wurtzite zinc(II) selenide, initialized in the wurtzite phase | r2SCAN meta-GGA | energy per atom referenced to form 1 in space group P63mc: 3.06 meV/atom
zinc telluride in #186, initial structure: P63mc, variant 2 | r2SCAN+D3(BJ) (remark: doubtful: it includes the strain energy of another functional's geometry) | energy per atom referenced to form 1 in space group P63mc: 0.570 meV/atom